Within HSE03, In₃AsS₃ (0 1 0) (Cm, no. 8) (film thickness 8.1 Å) is found to have an EA of 4.2 eV.